Relaxed structures from a DFT study of a Si vacancy near the interface of SiO2 on 4H-SiC(1-100)

They can include metastable forms and reference structures, such as a clean host or a free molecule. Learned potentials proposed many of the starting structures, and made any amorphous part.

A periodic cell (C160H8O138Si223, charge -4), relaxed in HSE06:
529
Lattice="12.3112 10.0772 0 -12.3112 10.0772 0 -0.1149 0.7693 25.09" pbc="T T T"
Si -4.682 5.168 0.201
Si 4.533 5.279 0.191
C -4.54 7.074 0.207
C 7.771 7.072 0.211
C -7.698 7.194 0.167
C 1.495 7.186 0.249
C 4.614 7.194 0.166
H -9.268 10.031 0.191
H 3.042 10.029 0.186
Si -4.681 15.243 0.203
Si 4.531 15.358 0.19
Si 1.483 5.295 0.332
Si 1.482 15.372 0.336
C 1.496 17.262 0.255
Si -1.562 5.146 0.368
C -1.564 7.038 0.377
Si -1.557 15.223 0.373
C -1.563 17.115 0.381
Si 3.032 2.786 1.139
C -3.158 4.542 1.139
Si -6.139 7.772 1.072
Si 3.063 7.762 1.15
Si 6.172 7.769 1.075
Si 3.031 12.862 1.136
C -3.151 14.619 1.137
C -6.231 14.655 1.06
C 6.078 14.654 1.058
Si -0.012 2.649 1.175
Si -3.121 2.696 1.244
C -0.011 4.536 1.177
C 3.039 4.68 1.192
Si -9.248 7.764 1.15
Si -3.092 7.758 1.214
Si -0.027 7.76 1.2
Si 9.22 7.756 1.218
C -9.262 9.631 1.212
C -0.073 9.639 1.209
C 3.049 9.631 1.209
C -6.138 9.655 1.177
C -3.114 9.653 1.198
C 6.174 9.654 1.175
C 9.198 9.652 1.198
Si -0.014 12.726 1.178
Si -6.21 12.77 1.158
Si -3.122 12.774 1.246
Si 6.102 12.767 1.154
C -0.006 14.613 1.19
C 3.039 14.756 1.194
Si -0.027 17.838 1.205
C -0.071 19.715 1.212
C 1.533 2.087 2.037
Si -7.714 10.283 2.044
Si 4.597 10.278 2.041
C -7.756 12.18 2.012
C 1.534 12.165 2.037
C 4.555 12.179 2.008
C -1.564 2.081 2.081
Si -10.805 10.273 2.062
Si -4.641 10.27 2.112
Si -1.584 10.264 2.118
Si 1.505 10.27 2.06
Si 7.67 10.266 2.111
Si 10.728 10.263 2.118
C -4.673 12.164 2.078
C -1.565 12.159 2.084
C 7.637 12.163 2.075
Si -6.198 5.218 2.888
Si -3.129 5.213 2.929
Si 6.114 5.216 2.894
C -6.158 7.117 2.86
C -0.025 7.102 2.948
C 3.058 7.139 2.926
C 6.154 7.117 2.861
Si -3.127 15.29 2.93
C 3.058 17.215 2.928
Si -0.028 5.201 2.956
Si 3.049 5.25 2.966
C -3.101 7.109 2.954
Si -0.027 15.278 2.968
Si 3.048 15.329 2.963
C -3.098 17.186 2.957
C -0.022 17.179 2.954
Si -1.566 2.705 3.848
Si 1.518 2.71 3.829
C -4.666 4.594 3.804
C -1.585 4.592 3.816
C 1.504 4.598 3.829
C 4.59 4.602 3.808
Si -4.644 7.738 3.825
Si 1.516 7.745 3.841
Si 4.607 7.748 3.806
Si 7.667 7.733 3.832
Si -7.704 7.755 3.798
C -10.808 9.635 3.83
C -7.712 9.641 3.813
C 1.502 9.636 3.825
C 4.599 9.641 3.81
Si -7.737 12.79 3.817
Si -4.66 12.788 3.846
Si 1.516 12.783 3.827
Si 4.573 12.786 3.808
Si 7.654 12.782 3.84
C -4.656 14.674 3.797
C -1.582 14.669 3.825
C 1.515 14.674 3.845
C 4.588 14.678 3.807
Si 1.516 17.826 3.84
Si -1.561 7.733 3.85
C -4.64 9.624 3.856
C -1.574 9.622 3.863
C 7.672 9.624 3.853
C 10.739 9.621 3.863
Si -1.57 12.782 3.853
Si -1.562 17.809 3.855
Si -0.028 0.187 4.737
C -0.028 2.082 4.71
Si -9.26 10.266 4.716
Si -6.185 10.27 4.727
Si -0.028 10.261 4.735
Si 3.05 10.258 4.712
Si 6.126 10.261 4.723
C -9.266 12.157 4.7
C -6.195 12.159 4.694
C -3.111 12.159 4.724
C -0.027 12.159 4.71
C 3.046 12.158 4.696
C 6.114 12.158 4.687
C 9.201 12.157 4.717
Si -3.107 10.263 4.751
Si 9.204 10.257 4.75
Si -4.651 5.227 5.594
Si -1.574 5.226 5.605
Si 1.504 5.224 5.616
Si 4.59 5.219 5.612
C -7.712 7.123 5.573
C -4.643 7.117 5.589
C -1.568 7.117 5.61
C 1.509 7.122 5.604
C 4.599 7.123 5.575
C 7.67 7.119 5.59
Si -4.655 15.301 5.598
Si -1.582 15.302 5.617
Si 1.504 15.304 5.625
Si 4.589 15.306 5.591
C -1.565 17.193 5.616
C 1.511 17.196 5.609
C -6.168 14.675 6.449
Si -0.03 2.711 6.494
C -3.111 4.595 6.478
C -0.051 4.597 6.488
C 3.025 4.6 6.46
Si -6.176 7.748 6.48
Si -3.105 7.747 6.499
Si -0.028 7.739 6.512
Si 3.061 7.732 6.507
Si 6.13 7.734 6.501
C -9.267 9.622 6.479
C -6.176 9.626 6.482
C -3.102 9.634 6.508
C -0.032 9.631 6.497
C 3.046 9.632 6.473
C 6.131 9.633 6.477
C 9.212 9.631 6.507
Si -9.258 12.794 6.489
Si -6.198 12.796 6.481
Si -3.114 12.789 6.513
Si -0.037 12.783 6.491
Si 3.042 12.783 6.474
Si 6.123 12.782 6.462
Si 9.209 12.782 6.5
C -3.11 14.675 6.494
C -0.041 14.673 6.493
C 3.051 14.676 6.49
C 6.12 14.671 6.459
Si -3.111 17.816 6.508
Si -0.033 17.821 6.513
Si 3.057 17.821 6.49
C -0.031 19.708 6.499
C -7.722 12.124 7.318
C 1.497 12.156 7.349
C 4.587 12.164 7.31
C 7.661 12.156 7.347
C -1.563 2.089 7.391
C 1.496 2.079 7.352
Si -10.802 10.269 7.383
Si -7.721 10.265 7.36
Si -4.646 10.276 7.387
Si -1.56 10.268 7.403
Si 1.511 10.255 7.383
Si 4.588 10.261 7.361
Si 7.664 10.257 7.384
Si 10.749 10.268 7.403
C -4.655 12.163 7.364
C -1.561 12.165 7.39
C -6.17 7.116 8.239
C 6.145 7.114 8.241
Si 6.119 15.303 8.233
Si -3.103 5.229 8.267
Si -0.043 5.223 8.289
Si 3.087 5.206 8.304
C -3.107 7.123 8.264
C -0.045 7.118 8.279
C 3.059 7.115 8.262
Si -6.241 15.286 8.284
Si -3.134 15.305 8.299
Si -0.056 15.303 8.283
Si 3.053 15.302 8.283
C -3.103 17.199 8.271
C -0.037 17.196 8.285
C 3.063 17.195 8.267
C 4.584 4.541 8.983
Si 1.499 2.712 9.135
C -4.662 4.593 9.085
C 1.475 4.586 9.131
Si -7.688 7.746 9.143
C -7.711 9.621 9.121
C -4.64 9.639 9.147
C 1.499 9.625 9.148
C 4.594 9.63 9.091
C 7.678 9.63 9.143
Si -7.72 12.847 9.092
Si 1.486 12.771 9.124
Si 4.592 12.773 9.074
Si 7.659 12.78 9.121
C -4.67 14.683 9.142
C 1.49 14.665 9.139
Si -1.556 2.716 9.19
C -1.594 4.606 9.204
Si -1.578 7.745 9.182
Si 1.526 7.721 9.158
Si 4.625 7.695 9.201
Si 7.655 7.729 9.172
Si -4.641 7.759 9.151
C -10.81 9.627 9.151
C -1.557 9.636 9.171
C 10.755 9.639 9.171
Si -4.675 12.811 9.154
Si -1.567 12.792 9.187
C -1.579 14.682 9.198
C 4.606 14.668 9.156
Si -1.588 17.825 9.186
Si 1.513 17.826 9.153
C -9.263 12.121 9.903
C 3.05 12.122 9.895
C 6.107 12.143 9.945
Si 3.069 10.207 10.008
Si 6.115 10.242 10
Si -9.249 10.252 10.008
Si -6.189 10.31 10.012
Si -3.099 10.279 10.044
Si 9.209 10.269 10.046
C -6.208 12.181 9.999
C -3.116 12.152 10.003
C 9.192 12.156 10.011
C -0.018 2.099 10.098
Si -0.019 10.264 10.08
C -0.015 12.173 10.095
Si -0.022 20.355 10.081
Si -4.674 5.235 10.832
Si 1.503 5.207 10.927
C -7.645 7.108 10.918
C -4.637 7.132 10.925
C 1.51 7.116 10.915
C 7.689 7.141 10.942
C 4.679 7.259 10.91
Si -4.722 15.298 10.948
Si 1.487 15.311 10.908
C 1.522 17.2 10.924
Si -1.604 5.255 11.024
C -1.605 7.148 10.979
Si -1.584 15.331 11.006
Si 4.647 15.295 10.968
C -1.594 17.228 10.982
Si -9.279 12.844 11.593
Si 3.033 12.767 11.591
Si 3.165 7.644 11.73
Si 6.065 12.739 11.698
C 3.038 14.661 11.726
C 2.878 4.518 11.782
C -3.213 4.566 11.764
Si -0.012 7.747 11.79
Si -6.14 7.814 11.816
Si 6.127 7.754 11.81
C -9.232 9.565 11.781
C 3.053 9.574 11.788
C -6.175 9.674 11.761
C -3.09 9.681 11.828
C 6.158 9.691 11.771
C 9.227 9.698 11.834
Si -3.114 12.768 11.773
Si 9.207 12.765 11.784
Si -6.245 12.886 11.775
C -3.119 14.647 11.782
C 6.197 14.621 11.838
Si -0.035 17.838 11.793
Si 3.115 17.783 11.761
Si 0.004 2.764 11.924
C -0.097 4.655 11.928
Si -3.131 7.815 11.854
C -0.023 9.622 11.873
Si -0.017 12.828 11.912
C -0.025 14.726 11.912
Si -3.153 17.89 11.858
C -0.018 19.695 11.869
C -5.919 14.616 12.076
Si -7.721 10.315 12.639
Si 4.587 10.258 12.62
C 1.608 12.134 12.636
C -7.808 12.176 12.585
C 4.511 12.167 12.571
C 7.604 12.205 12.629
C 1.6 2.011 12.653
C -1.578 2.088 12.695
Si -10.739 10.221 12.673
Si 1.572 10.223 12.664
Si -4.661 10.332 12.666
Si 7.645 10.334 12.662
C -4.683 12.162 12.661
C -1.574 12.157 12.691
Si -1.55 10.291 12.769
Si 10.766 10.298 12.767
O -3.632 4.941 13.124
O 3.244 6.938 13.22
O -3.382 14.939 13.196
O 3.287 16.998 13.213
O -0.096 7.109 13.298
O -0.076 17.174 13.298
Si 2.999 5.318 13.354
O -5.927 7.479 13.444
Si 2.988 15.41 13.423
O -3.338 7.548 13.489
O 6.375 7.527 13.474
Si 7.142 14.52 13.489
O -3.338 17.643 13.498
Si 0.113 5.512 13.6
Si -4.953 14.453 13.568
Si 0.086 15.58 13.591
H -1.64 2.478 13.719
H -1.665 12.552 13.71
O 2.091 2.469 13.943
O 2.116 12.612 13.92
O 7.308 12.918 13.87
H -7.688 9.813 14.032
H 4.615 9.847 14.04
O -4.807 12.829 13.951
Si -8.587 12.884 14.08
Si 3.757 12.855 14.088
O 1.576 5.289 14.207
O -10.58 9.649 14.193
O -4.7 9.697 14.18
O 1.7 9.744 14.216
O 7.639 9.736 14.187
O 1.568 15.333 14.178
O 3.977 4.411 14.335
Si -4.654 8.081 14.303
Si 7.65 8.101 14.307
O 3.992 14.48 14.312
O -1.494 9.839 14.36
O 10.85 9.843 14.355
O -5.696 5.111 14.835
O -0.906 5.121 14.818
O -0.891 15.167 14.814
O -5.399 15.144 14.964
O -8.166 12.165 15.461
O 4.182 12.171 15.468
Si 1.759 9.001 15.633
Si 1.774 19.059 15.642
O 2.782 7.745 15.742
O 2.8 17.795 15.758
O -4.655 7.803 15.908
O 7.685 7.838 15.922
Si -1.128 9.413 15.873
Si -1.097 19.511 15.872
O 0.236 8.536 15.967
O 0.249 18.603 15.976
Si -0.936 4.704 16.363
O 5.089 6.393 16.376
Si -0.999 14.749 16.357
Si -6.159 15.232 16.362
Si 6.113 15.224 16.356
O -1.257 3.117 16.465
O -7.213 6.406 16.482
O -1.295 13.16 16.452
O -2.352 8.669 16.601
O -2.328 18.804 16.615
O -10.007 10.082 16.727
O 2.291 10.094 16.731
Si -8.308 7.522 16.83
Si 4.01 7.506 16.773
O -0.822 10.682 16.819
O 11.559 10.715 16.784
Si -8.094 12.923 16.869
Si 4.186 12.915 16.896
O -6.792 13.845 16.912
O 5.47 13.868 16.962
O -2.252 15.486 17.048
O 2.999 3.875 17.146
O -2.148 5.45 17.123
O -7.667 9.016 17.086
O 4.641 9.011 17.053
O 2.938 13.924 17.107
O 0.475 4.941 17.164
O -4.86 5.224 17.214
Si -3.808 8.342 17.209
Si 8.534 8.367 17.217
O 0.407 14.992 17.179
Si -0.576 2.049 17.46
Si -0.624 12.103 17.466
O -5.001 15.427 17.452
O 0.968 2.438 17.729
Si 3.608 10.134 17.672
Si -8.697 10.16 17.68
O 0.924 12.489 17.721
Si 1.566 3.941 17.845
Si 1.513 13.992 17.84
O -8.1 11.649 17.895
O 4.188 11.637 17.902
Si -3.506 5.523 17.985
O -4.524 9.627 17.963
O 7.793 9.642 17.971
Si -3.536 15.631 18.022
O 3.315 7.084 18.191
O 3.278 17.188 18.229
O -3.659 7.129 18.316
O -3.565 17.249 18.334
O -1.247 2.139 18.926
O -1.278 12.23 18.936
O -3.444 4.37 19.148
O -9.099 9.619 19.164
O 3.222 9.584 19.153
O -3.397 14.458 19.167
O 1.818 4.342 19.393
O 1.804 14.396 19.381
Si -8.966 8.048 19.544
Si 3.359 8.007 19.516
Si -4.292 10.207 19.49
Si 8.014 10.209 19.5
O -2.723 9.799 19.641
O 9.585 9.816 19.656
O -4.419 11.87 19.776
O 7.876 11.871 19.788
O -7.498 7.799 20.164
O 4.818 7.77 20.159
Si -3.752 13.339 20.311
Si 8.549 13.336 20.309
O 2.092 7.62 20.422
O -0.603 8.183 20.357
O -0.607 18.267 20.368
Si -1.027 2.179 20.524
O -5.297 9.326 20.473
O 7.006 9.323 20.474
Si -1.037 12.255 20.533
O 2.089 17.737 20.459
Si -1.633 9.389 20.754
Si -1.638 19.474 20.765
Si 1.211 4.355 20.881
Si 1.205 14.431 20.876
O 0.189 3.109 21.025
O 0.18 13.189 21.028
O -2.409 2.807 21.078
O 0.407 5.761 21.066
Si 0.635 7.366 21.06
Si -6.204 8.086 21.077
Si 6.105 8.076 21.074
O -0.777 10.739 21.051
O 11.532 10.744 21.063
O -2.416 12.872 21.103
O 0.416 15.844 21.051
Si 0.628 17.453 21.073
O -5.388 6.69 21.256
O 6.935 6.689 21.259
O -4.531 14.269 21.435
O 7.781 14.271 21.435
O 2.431 4.154 21.962
O -2.617 8.976 21.958
O 9.688 8.976 21.965
O 2.427 14.235 21.957
Si -4.515 5.658 22.169
Si -4.511 15.731 22.172
O -3.076 6.436 22.348
O -3.071 16.509 22.357
O -6.822 8.366 22.538
O 5.485 8.358 22.532
O 0.658 7.919 22.564
O 0.645 17.985 22.584
Si -2.93 7.893 23.081
O -9.37 8.986 23.143
O 2.944 8.993 23.142
Si -2.932 17.968 23.087
Si 2.741 4.518 23.511
Si 2.737 14.596 23.508
Si -7.832 8.94 23.637
Si 4.481 8.937 23.635
O -4.992 5.477 23.719
Si 1.415 8.802 23.665
O -11.548 10.304 23.705
O 0.762 10.307 23.703
O -4.99 15.551 23.721
Si 1.412 18.876 23.671
O 4.092 5.426 23.765
O -7.336 10.501 23.759
O 4.981 10.499 23.754
O 4.087 15.505 23.764
O 1.458 5.432 23.918
O -4.301 8.236 23.92
O 8.007 8.235 23.924
O -1.818 10.947 23.916
O 10.495 10.946 23.917
O -4.66 10.979 23.885
O 7.654 10.979 23.884
O 1.455 15.507 23.922
H -1.636 5.509 24.044
H -1.612 15.586 24.049
O -1.656 8.111 24.059
O -1.658 18.19 24.065
Si -0.329 1.037 24.593
O 2.858 3.27 24.577
Si -0.33 11.115 24.591
Si -6.133 11.198 24.584
Si 6.181 11.195 24.582
Si -3.239 11.286 24.631
Si 9.074 11.284 24.631
O 2.857 13.348 24.574
O -0.093 2.653 24.782
O -0.095 12.732 24.784
O -6.345 12.805 24.764
O 5.966 12.803 24.761
O -3.226 12.905 24.832
O 9.085 12.905 24.83
